According to r2SCAN+rVV10, for the best-conducting or the mean polarisation, Ni3Bi2Se2 in C2/m (remark: above a zero of ε1 at 1.55 eV that is too damped to count) has an E_pl of the lowest plasmon mode (best-conducting or average polarization) of 18.58 eV.

At the r2SCAN, for the best-conducting or the mean polarisation level, Nb6SiC3 in P21/m (remark: above a zero of ε1 at 1.11 eV that is too damped to count) shows an E_pl of the lowest plasmon mode (best-conducting or average polarization) of 21.43 eV.

At the r2SCAN, for the best-conducting or the mean polarisation level, Mg2Pd3In3 in #166 shows an E_pl of the lowest plasmon mode (best-conducting or average polarization) of 12.27 eV.

According to PBEsol, for the best-conducting or the mean polarisation, Sr2Rh12Sn7 in #174 (wavelength: 633, thickness: 10) (remark: above a zero of ε1 at 0.79 eV that is too damped to count) has an E_pl of the lowest plasmon mode (best-conducting or average polarization) of 13.31 eV.

According to r2SCAN+rVV10, for the best-conducting or the mean polarisation, Ba2Cd3In in #8 (remark: above a zero of ε1 at 0.39 eV that is too damped to count) has an E_pl of the lowest plasmon mode (best-conducting or average polarization) of 8.29 eV.

According to r2SCAN, for the best-conducting or the mean polarisation, Fe8Al3 in #166 (remark: above a zero of ε1 at 5.37 eV that is too damped to count) has an E_pl of the lowest plasmon mode (best-conducting or average polarization) of 17.10 eV.

At the r2SCAN, for the best-conducting or the mean polarisation level, Sc5SiS4 in #87 (remark: above a zero of ε1 at 1.67 eV that is too damped to count) shows an E_pl of the lowest plasmon mode (best-conducting or average polarization) of 18.88 eV.

At the PBEsol, for the best-conducting or the mean polarisation level, Sc3AsTe2 in C2/m (wavelength: 555, thickness: 200) (remark: above a zero of ε1 at 1.27 eV that is too damped to count) shows an E_pl of the lowest plasmon mode (best-conducting or average polarization) of 16.49 eV.

At the r2SCAN, for the best-conducting or the mean polarisation level, Sc2Co3Si in P63/mmc (remark: above a zero of ε1 at 1.02 eV that is too damped to count) shows an E_pl of the lowest plasmon mode (best-conducting or average polarization) of 16.48 eV.

According to r2SCAN+rVV10, for the best-conducting or the mean polarisation, AgMg3Se4 in Pm-3m has an E_pl of the lowest plasmon mode (best-conducting or average polarization) of 1.24 eV.

At the PBEsol, for the best-conducting or the mean polarisation level, fluorite-type cobalt disilicide (wavelength: 633, thickness: 10) (remark: above a zero of ε1 at 1.78 eV that is too damped to count) shows an E_pl of the lowest plasmon mode (best-conducting or average polarization) of 20.19 eV.

At the r2SCAN, for the best-conducting or the mean polarisation level, La4IrSe3 in #65 (remark: above a zero of ε1 at 1.44 eV that is too damped to count) shows an E_pl of the lowest plasmon mode (best-conducting or average polarization) of 11.56 eV.

At the r2SCAN, for the best-conducting or the mean polarisation level, Sr5In2Bi6 in #55 (remark: above a zero of ε1 at 0.45 eV that is too damped to count) shows an E_pl of the lowest plasmon mode (best-conducting or average polarization) of 11.21 eV.

At the r2SCAN, for the best-conducting or the mean polarisation level, Y3Zr2N4 in #164 (remark: above a zero of ε1 at 0.36 eV that is too damped to count) shows an E_pl of the lowest plasmon mode (best-conducting or average polarization) of 2.75 eV.

At the r2SCAN, for the best-conducting or the mean polarisation level, Fe7Ni in Im-3m shows an E_pl of the lowest plasmon mode (best-conducting or average polarization) of 7.14 eV.

According to r2SCAN, for the best-conducting or the mean polarisation, La3ZnSi3 in Imm2 (remark: above a zero of ε1 at 1.08 eV that is too damped to count) has an E_pl of the lowest plasmon mode (best-conducting or average polarization) of 13.23 eV.

At the r2SCAN, for the best-conducting or the mean polarisation level, Ta4GaSi in #124 (remark: above a zero of ε1 at 1.19 eV that is too damped to count) shows an E_pl of the lowest plasmon mode (best-conducting or average polarization) of 21.13 eV.

At the r2SCAN, for the best-conducting or the mean polarisation level, Co2TiSi in #225 (remark: above a zero of ε1 at 0.62 eV that is too damped to count) shows an E_pl of the lowest plasmon mode (best-conducting or average polarization) of 20.31 eV.

At the r2SCAN+rVV10, for the best-conducting or the mean polarisation level, Nb8Fe in R-3 (wavelength: 633, thickness: 10) (remark: above a zero of ε1 at 4.18 eV that is too damped to count) shows an E_pl of the lowest plasmon mode (best-conducting or average polarization) of 11.57 eV.

According to r2SCAN, for the best-conducting or the mean polarisation, Ga5Ge in #65 has an E_pl of the lowest plasmon mode (best-conducting or average polarization) of 14.55 eV.

According to r2SCAN+rVV10, for the best-conducting or the mean polarisation, HfMoTc in Cmcm (remark: above a zero of ε1 at 1.07 eV that is too damped to count) has an E_pl of the lowest plasmon mode (best-conducting or average polarization) of 21.44 eV.

At the r2SCAN, for the best-conducting or the mean polarisation level, HgTi3N2 in #194 (remark: above a zero of ε1 at 0.22 eV that is too damped to count) shows an E_pl of the lowest plasmon mode (best-conducting or average polarization) of 12.76 eV.

According to r2SCAN, for the best-conducting or the mean polarisation, Zr6Pb2O in P4/mnc (remark: above a zero of ε1 at 0.38 eV that is too damped to count) has an E_pl of the lowest plasmon mode (best-conducting or average polarization) of 15.65 eV.

At the r2SCAN, for the best-conducting or the mean polarisation level, Fe2Ni3 in #12 (remark: above a zero of ε1 at 6.76 eV that is too damped to count) shows an E_pl of the lowest plasmon mode (best-conducting or average polarization) of 11.79 eV.

At the r2SCAN, for the best-conducting or the mean polarisation level, LaMn2Si2 in #139 (remark: above a zero of ε1 at 0.44 eV that is too damped to count) shows an E_pl of the lowest plasmon mode (best-conducting or average polarization) of 14.80 eV.

At the r2SCAN+rVV10, for the best-conducting or the mean polarisation level, Zr8C4N3 in #12 (remark: above a zero of ε1 at 1.96 eV that is too damped to count) shows an E_pl of the lowest plasmon mode (best-conducting or average polarization) of 16.51 eV.

At the r2SCAN, for the best-conducting or the mean polarisation level, La2Bi2O7 in #227 shows an E_pl of the lowest plasmon mode (best-conducting or average polarization) of 0.94 eV.

According to PBEsol, for the best-conducting or the mean polarisation, Ti2NbSn in #63 (wavelength: 633, thickness: 10) (remark: above a zero of ε1 at 0.82 eV that is too damped to count) has an E_pl of the lowest plasmon mode (best-conducting or average polarization) of 17.69 eV.

At the r2SCAN, for the best-conducting or the mean polarisation level, Sr4Nb3O10 in I4/mmm shows an E_pl of the lowest plasmon mode (best-conducting or average polarization) of 2.06 eV.

According to r2SCAN, for the best-conducting or the mean polarisation, TiNiZn3 in Pm-3m (remark: above a zero of ε1 at 0.32 eV that is too damped to count) has an E_pl of the lowest plasmon mode (best-conducting or average polarization) of 13.76 eV.

At the PBEsol, for the best-conducting or the mean polarisation level, Sr3Hg2 in #127 (wavelength: 555, thickness: 10) shows an E_pl of the lowest plasmon mode (best-conducting or average polarization) of 3.86 eV.

At the r2SCAN+rVV10, for the best-conducting or the mean polarisation level, Mn5C2 in #15 (remark: above a zero of ε1 at 0.29 eV that is too damped to count) shows an E_pl of the lowest plasmon mode (best-conducting or average polarization) of 19.40 eV.